DFT results

Cl<sub>5</sub>CuPt in C2/c, #15 was studied in r²SCAN+U+rVV10, where its states at the Fermi level per eV per atom of its element (Cu 3d) equals 0.44, its states at the Fermi level per eV per atom of its element (Pt 5d) equals 0.30 and its states at the Fermi level per eV per atom of its element (Cl 3p) equals 0.17.

YMg3Zn in P21/m was studied in DFT-r2SCAN, where its states at the Fermi level per eV per atom of its element (Y 4d) equals 1.46 and its states at the Fermi level per eV per atom of its element (Zn 3d) equals 0.007.

Within DFT-r2SCAN, YZr2Cu in P4mm is found to have a states at the Fermi level per eV per atom of its element (Y 4d) of 1.32, a states at the Fermi level per eV per atom of its element (Zr 4d) of 0.90 and a states at the Fermi level per eV per atom of its element (Cu 3d) of 0.091.

Within DFT-r2SCAN, LaPd<sub>4</sub>Y in F-43m, #216 is found to have a states at the Fermi level per eV per atom of its element (La 5d) of 0.31, a states at the Fermi level per eV per atom of its element (La 4f) of 0.057, a states at the Fermi level per eV per atom of its element (Y 4d) of 0.40 and a states at the Fermi level per eV per atom of its element (Pd 4d) of 0.089.

CuFe<sub>4</sub>Zn<sub>5</sub> in P4/mmm, #123 was studied in DFT-r2SCAN, where its states at the Fermi level per eV per atom of its element (Fe 3d) equals 0.63, its states at the Fermi level per eV per atom of its element (Cu 3d) equals 0.073 and its states at the Fermi level per eV per atom of its element (Zn 3d) equals 0.010.

Within DFT-r2SCAN, ErMo6S8 in R-3 is found to have a states at the Fermi level per eV per atom of its element (Er 5d) of 0.13, a states at the Fermi level per eV per atom of its element (Mo 4d) of 0.63 and a states at the Fermi level per eV per atom of its element (S 3p) of 0.17.

La<sub>3</sub>Pt<sub>8</sub>Sn<sub>3</sub> in C2/m, #12 was studied in DFT-r2SCAN, where its states at the Fermi level per eV per atom of its element (La 5d) equals 0.41, its states at the Fermi level per eV per atom of its element (La 4f) equals 0.066, its states at the Fermi level per eV per atom of its element (Pt 5d) equals 0.23, its states at the Fermi level per eV per atom of its element (Sn 5s) equals 0.056 and its states at the Fermi level per eV per atom of its element (Sn 5p) equals 0.39.

Bi2SbTe3 in P-3m1 was studied in r²SCAN+rVV10, where its states at the Fermi level per eV per atom of its element (Bi 6s) equals 0.002, its states at the Fermi level per eV per atom of its element (Bi 6p) equals 0.017, its states at the Fermi level per eV per atom of its element (Sb 5s) equals 0.001, its states at the Fermi level per eV per atom of its element (Sb 5p) equals 0.039, its states at the Fermi level per eV per atom of its element (Te 5s) equals 0.004 and its states at the Fermi level per eV per atom of its element (Te 5p) equals 0.007.

Within DFT-r2SCAN, AgMg<sub>3</sub>Y<sub>4</sub> in P4/mmm, #123 is found to have a states at the Fermi level per eV per atom of its element (Y 4d) of 1.14 and a states at the Fermi level per eV per atom of its element (Ag 4d) of 0.061.

Hf<sub>2</sub>MnZr in Cmcm, #63 was studied in DFT-r2SCAN, where its states at the Fermi level per eV per atom of its element (Hf 5d) equals 0.71, its states at the Fermi level per eV per atom of its element (Zr 4d) equals 0.68 and its states at the Fermi level per eV per atom of its element (Mn 3d) equals 0.35.

Within DFT-r2SCAN, CGa<sub>40</sub>Mo<sub>8</sub> in R-3, #148 is found to have a states at the Fermi level per eV per atom of its element (Mo 4d) of 0.67, a states at the Fermi level per eV per atom of its element (Ga 4s) of 0.048, a states at the Fermi level per eV per atom of its element (Ga 4p) of 0.25 and a states at the Fermi level per eV per atom of its element (C 2p) of 0.17.

As<sub>3</sub>Ba<sub>2</sub>Cu in Fmmm, #69 was studied in r²SCAN+rVV10, where its states at the Fermi level per eV per atom of its element (Ba 5d) equals 0.13, its states at the Fermi level per eV per atom of its element (Cu 3d) equals 0.070, its states at the Fermi level per eV per atom of its element (As 4s) equals 0.036 and its states at the Fermi level per eV per atom of its element (As 4p) equals 0.39.